r2SCAN+U run on BiMnTaO6 (P-31c, No. 163) finished: energy change from FM to the most stable non-FM ordering = -1 meV per magnetic atom